First-principles data

r2SCAN+rVV10 gives RbAgC2 (P4/mmm) a calculated electronic band gap of 2.70 eV.